DFT results

Formula & Symmetry & Method & Electrons per atom (filled shells, Pt 5d) & Band centre from the Fermi level (filled shells, Pt 5d) [eV] & Electrons per atom (filled shells, Au 5d) & Band centre from the Fermi level (filled shells, Au 5d) [eV] \\
\hline
Pt2Au7 & P-62m, #189 & r2SCAN & 9.2 & -2.39 & 9.7 & -4.19 \\